crystal & system & theory & remark & result \\
\hline
near-interface V_O–N defect in the o-Hf0.5Zr0.5O2(100)/a-SiO2 stack & 0.7 Å into the orthorhombic Hf0.5Zr0.5O2 from interface 1 & TASK & one site in one model; the defect moves or rebonds away from this site; includes a wider rearrangement of the stack; the same calculation in HSE06 missed its lab check & ε(+3/+1) − E_VBM (orthorhombic Hf0.5Zr0.5O2) 1.74 eV \\
near-interface V_O–Cl defect in the o-Hf0.5Zr0.5O2(100)/a-Al2O3 stack & 0.0 Å into the amorphous Al2O3 from interface 1 & HISS & one site in one model; one charge is only metastable; the same calculation in HSE06 missed its lab check & ε(-2/-3) − E_VBM (orthorhombic Hf0.5Zr0.5O2) 6.67 eV \\